First-principles data

[PBEsol+D3(BJ)] SrCu₂B₂O₆ (space group No. 140) (remark: not the ground state): magnetic moment per atom = 0.00 μB per atom
[r2SCAN] MgV₂O₄ (space group No. 141), +1% biaxial strain in the (001) plane: magnetic moment per atom = 0.00 μB per atom